Calculations on hexagonal Zn₆AgCu₅Sr₆ (space group P-6) with BEEF-vdW (remark: doubtful: it includes the strain energy of another functional's geometry) yield an enthalpy of mixing ΔH_mix from the P-62m end members SrAgZn and SrCuZn of -0.747 meV/atom. Calculations on the rhombohedral Sn₂ZnNi₄Y (11-20) surface (space group R-3m) (slab thickness = 8.4 Å) with PBEsol yield a density of states within about 0.2 eV of the Fermi energy of 0.693 states/eV per atom. Calculations on Cd3Pb2Sn3S8 (space group Pmm2) with SCAN+rVV10 (remark: doubtful: it includes the strain energy of another functional's geometry) yield a formation enthalpy of -0.54 eV per atom. With r²SCAN+SOC, we obtain for the hexagonal Zn₃PdY₃Si₂ (10-10) surface (space group P-62m) (slab thickness = 5.9 Å) a surface energy of 1.52 J/m^2.